compound & symmetry & case & method & calculated band gap [eV] & expt. \\
\hline
Ag$_3$Au$_2$ & #166 & - & optB88-vdW & 0.0 & - \\
Ni$_2$Si & #129 & - & hybrid DFT (HSE06) & 0.0 & Ni2Si (Pnma): band gap 0 eV (metallic, no gap) \\
Br$_2$ClSc & #1 & - & evGW@r²SCAN & 6.9 & - \\
GePtZr & #216 & pressurized to 1.5 GPa & DD-r²SCANH & 1.6 & - \\
ilmenite-type AsLiO$_3$ & - & - & GW (G0W0@r²SCAN) & 6.7 & - \\
C15 Cr$_2$Ti & - & +2.25% shear, axes [001] and [110] & hybrid DFT (HSE06) & 0.0 & - \\
Ba$_2$BrCClN$_2$ & #8 & - & hybrid DFT (HSE06) & 5.1 & - \\
Tl2At3 & I41/amd & - & HSE03 & 0.0 & - \\
ordered Zr$_{0.25}$Hf$_{0.75}$C & #47 & - & hybrid DFT (HSE06) & 0.0 & - \\
HgMg$_2$O$_3$ & #12 & - & CAM-B3LYP+SOC & 5.6 & - \\
GaZnZr$_4$ & #97 & - & r²SCAN+SOC & 0.0 & - \\
Ga$_2$K$_2$S$_2$SeTe & #6 & - & PBEsol0 & 2.5 & - \\